At the PBEsol level, Si: silicon with 1 C and 1 P added, and 3 Si removed, in charge state +1, structure 913f0f shows a ΔE vs. initial structure of 0.47 eV.